DFT results

TlSiP in R3m, no. 160
functional: r2SCAN
average volume per atom: 25 Å^3/atom

Sn2ZrS3Se3 in P3m1, at 2 GPa
functional: r²SCAN+D3(BJ)
unit-cell parameter a: 3.707 angstrom
unit-cell edge length c: 17.45 angstrom
ρ: 5.290 g/cm3
average nearest-neighbor distance: 2.615 angstrom